DFT results

formula, symmetry, system, theory, result
TaPO5, P4/nmm, -, DFT-r2SCAN, formation energy per atom -2.8 eV per atom
lanthanum indium sulfide (LaInS2), P63/mmc, -, DFT-PBEsol, formation energy per atom -1.4 eV per atom
IrB4, R-3m, on the lattice of NiB4, DFT-r2SCAN, average nearest-neighbor distance ⟨d_NN⟩ 1.699 Å; avg. NN distance at the Ir site (8 neighbors) 2.111 Å
Fe7CoN2, I4/mmm, -, DFT-HSE06, volume per atom 11 Å3/atom